Simulation summary

Formula, Symmetry, Case, Theory, Remark, Result
"hydroxylated α-cristobalite SiO2(101) (single silanols, 4.9 OH/nm²)", -, "band of the bend of OH bonded to Hf and Si (one mode per cell) at the reacting site before the step O-HfI3* + H2S → O-HfI2(SH)* + HI (earlier: HfI4 binds at O-H and loses I as HI), cell area 1.6 nm²", rev-vdW-DF2, such values missed their lab check in r2SCAN+rVV10, harmonic frequency ω 1130 cm^-1
"hydroxylated monoclinic HfO2(-111), with 2.3 terminal OH and 2.3 bridging OH per nm²", -, "band of the Hf-O stretch of OH bonded to two Hf (mixed with the Hf-F stretch of F bonded to Hf and W; the higher in wavenumber of 2 such; one mode per cell) at the reacting site after the step O-H* + WF6 → O-WF5* + HF, 1.3 nm² cell", r²SCAN+rVV10, "such values missed their lab check in r2SCAN+rVV10; other bonds also changed, which the equation doesn't show; the product may have lower forms; less sure, as it couples to atoms that were held", harmonic frequency ω 510 cm^-1; harmonic vibrational frequency upon H-to-D isotopic substitution 494 cm^-1
germanium, -, "pair made of substitutional As and substitutional Si (As(Ge)–Si(Ge)), at the measured lattice, charge +1, C3v symmetry, local vibrational mode: the highest of 2, 2-fold degenerate", HSE06, -, "harmonic vibrational frequency (64-site supercell, single k-point) 396 cm^-1"
clean (-111) facet of m-ZrO2, -, "band of the C-H stretch of CH3 bonded to N (the higher in wavenumber of 2 such; one mode per cell) at the reacting site after the step SiMe3(NMe2) → SiMe3* + NMe2*, cell area 1.3 nm²", rev-vdW-DF2, such values missed their lab check in r2SCAN+rVV10; the product may have lower forms, harmonic frequency ω 2919 cm^-1
clean (2 × 1) Si(001) surface, -, "band of the wag of SiH2 bonded to C and Ge (mixed with the rock of CH3 bonded to Si; Si-C stretch of CH3 bonded to Si; one mode per cell) at the reacting site after the step SiH3CH3(g) → SiH2CH3* + H* (at neighbouring atoms of two dimers in one row (bare Si and bare Ge)), cell area 2.4 nm²", rev-vdW-DF2, the product may have lower forms, harmonic frequency ω 645 cm^-1
"Si0.5Ge0.5(100) with OH at each dimer's Si site and H at its Ge site, arranged on alternate sides of the dimer row", -, "band of the antisymmetric Hf-Cl stretch of Cl bonded to Hf (mixed with the motion of the slab's own bonds; 2 modes per cell) at the reacting site after the step O-H* + HfCl4 → O-HfCl3* + HCl, cell area 1.2 nm²", r²SCAN+rVV10, "one random arrangement of the alloy; the product may have lower forms; less sure, as it couples to atoms that were held", intensity-weighted harmonic frequency ΣI_iω_i/ΣI_i 387 cm^-1; harmonic vibrational frequency upon H-to-D isotopic substitution 388 cm^-1
a-InGaZnO4 terminated by OH at an areal density of 6.9 nm⁻², -, "band of the O-H stretch of hydrogen-bonded OH bonded to two Zn (the lower in wavenumber of 2 such; one mode per cell) at the reacting site after the step O-MoO2Cl* + H2O → O-MoO2(OH)* + HCl (earlier: MoO2Cl2 binds at O-H and loses Cl as HCl), cell area 1.2 nm²", r²SCAN+rVV10, "such values missed their lab check in r2SCAN+rVV10; one small patch, and a learned potential made the glass; the product may have lower forms", harmonic frequency ω 3584 cm^-1; harmonic vibrational frequency upon H-to-D isotopic substitution 2609 cm^-1
2H-MoS2, P63/mmc, "F on S's site next to N on S's site, 2H polytype, at the measured lattice, charge 0, C3v symmetry, local vibrational mode: the highest of 3", HSE06, -, harmonic frequency ω 622 cm^-1
amorphous Si3N4 with 4.3 NH2/nm² and 4.3 NH/nm², -, "band of the Hf-Cl stretch of Cl bonded to Hf (mixed with the Hf-N stretch of NH2 bonded to Hf and Si; one mode per cell) at the reacting site after the step N-H* + HfCl4 → N-HfCl3* + HCl, cell area 1.2 nm²", rev-vdW-DF2, "such values missed their lab check in r2SCAN+rVV10; one small patch, and a learned potential made the glass; the product may have lower forms; less sure, as it couples to atoms that were held", harmonic frequency ω 363 cm^-1
clean Cu(110) surface, -, "band of the symmetric Si-C stretch of CH3 bonded to Si (one mode per cell) at the reacting site after the step SiMe3(NMe2) → SiMe3* + NMe2*, cell area 1.1 nm²", r²SCAN+rVV10, such values missed their lab check in r2SCAN+rVV10; the product may have lower forms, harmonic frequency ω 611 cm^-1; harmonic vibrational frequency upon H-to-D isotopic substitution 552 cm^-1
gallium arsenide, -, "pair made of a C-for-As substitution and interstitial Li (C(As)–Li(i)), charge 0, C3v symmetry, local vibrational mode: the 2nd highest of 4, 2-fold degenerate", PBEsol at r²SCAN's lattice, -, "harmonic vibrational frequency (64-site supercell, single k-point) 523 cm^-1"
hydroxylated α-Al2O3(0001) slab bearing 15.3 bridging OH per square nanometer of surface, -, "band of the O-H stretch of weakly hydrogen-bonded OH bonded to two Al (2 modes per cell) at the reacting site after the step O-H* + HfCl4 → O-HfCl3* + HCl, cell area 1.4 nm²", r²SCAN+rVV10, such values missed their lab check in r2SCAN+rVV10; the product may have lower forms, intensity-weighted harmonic frequency ΣI_iω_i/ΣI_i 3732 cm^-1; harmonic vibrational frequency upon H-to-D isotopic substitution 2717 cm^-1
wurtzite GaN, P63mc, "Si on Ga's site next to a vacancy of Ga, charge -1, C1 symmetry, further mode above the host's phonon bands: the highest of 2 calculated, largest on an N with 3 Ga as neighbours", r²SCAN, "the defect has a further local mode, which wasn't calculated", harmonic frequency ω 782 cm^-1
aluminum nitride, -, "pair made of an Y-for-Al substitution and a N interstitial (Y(Al)–N(i)), charge -1, Cs symmetry, local vibrational mode: the 2nd highest of 2, mainly a stretch of Al-N", r²SCAN, may lie within the host's longitudinal optical band, harmonic frequency ω 923 cm^-1; harmonic wavenumber after ¹⁴N → ¹⁵N isotopic substitution at the defect N atom 913 cm^-1; harmonic frequency with ¹⁵N substituted for ¹⁴N at an N site 1.49 Å from the defect N atom 913 cm^-1
HfZrO4, Pc, "N on O's site next to Y on Hf's site, polar orthorhombic phase, Hf and Zr in alternate (001) planes, charge +3, at a 3-fold site of O, C1 symmetry, local vibrational mode: the highest of 2", RPBE at r²SCAN's lattice, "its lab check passed, but had no case like this", harmonic frequency ω 1089 cm^-1
"Ir(111), with a quarter layer of O in fcc hollows (2×2)", -, "band of the symmetric Ir-O stretch of OH bonded to two Ir (one mode per cell) at the reacting site after the step RuCp2 → C10H9Ru* + H* (RuCp2 dissociates at a C-H bond of a ring), 1.0 nm² cell", rev-vdW-DF2, such values missed their lab check in r2SCAN+rVV10; the product may have lower forms, harmonic frequency ω 430 cm^-1